Y$_{8}$Ni (P$\bar{6}$2m, no. 189), neutral vacant yttrium site (Va$_{Y}$) (13-fold site), 27-atom cell, Ni-rich
functional: DFT-r2SCAN
energy of formation: 1.71 eV